First-principles data

We ran r²SCAN ΔSCF on r²SCAN+rVV10 geometries on an O atom (bonded to H and O; accepting an H bond from O, donating an H bond to O) of intact adsorbed H2O2 on monoclinic HfO2(001) hydroxylated to 7.6 bridged OH groups/nm² (θ = 0.95 nm⁻²) (remark: not checked against measurements) and found that its initial-state O 1s binding-energy shift referenced to O with H and O neighbors in gas-phase H2O2 is 0.39 eV.